Calculated properties

With r2SCAN, we obtain for the B_Si defect in β-silicon nitride (in its lowest form at each charge) (remark: the supercell may bias an open shell's anisotropy; not checked against measurements) a minimum principal component of the elastic dipole tensor for q = 0 (positive = expansive) of -15.4 eV, an intermediate principal elastic dipole component, charge 0 (sign convention: positive = expansive) of -8.8 eV and a largest eigenvalue of the defect force-dipole tensor at charge 0 (positive when the defect expands the lattice) of -7.5 eV.

With r2SCAN, we obtain for the Ge_Al defect in alpha-alumina (in its lowest form at each charge) (remark: not checked against measurements) a P_min (q = +1, EF at VBM), lowest principal value of the elastic dipole tensor Pij (P > 0 for expansion) of 0.1 eV, an intermediate principal value of the force dipole tensor (elastic dipole, positive for dilation of the crystal) in the +1 charge state, EF at the valence band top of 0.1 eV and a maximum eigenvalue of the elastic dipole tensor Pij for q = +1 and EF = E_VBM (positive = expansive) of 8.0 eV.

Calculations on La on Hf's site in HfZrO4 (Pc) (an ordered alloy, in its lowest form at each charge) with r2SCAN (remark: not checked against measurements) yield a P_min (q = -1, EF at VBM), lowest principal value of the elastic dipole tensor Pij (P > 0 for expansion) of 15.8 eV, an intermediate principal value of the force dipole tensor (elastic dipole, positive for dilation of the crystal) in the -1 charge state, EF at the valence band top of 19.3 eV and a maximum eigenvalue of the elastic dipole tensor Pij for q = -1 and EF = E_VBM (positive = expansive) of 25.1 eV.

Calculations on the Y_Al defect in khatyrkite (copper dialuminide) with RPBE (remark: not checked against measurements) yield a minimum principal component of the elastic dipole tensor (positive = expansive) of 3.0 eV, a middle principal value of the elastic dipole tensor Pij (positive = expands the crystal) of 7.8 eV and a maximum eigenvalue of the elastic dipole tensor Pij (positive = expansive) of 14.8 eV.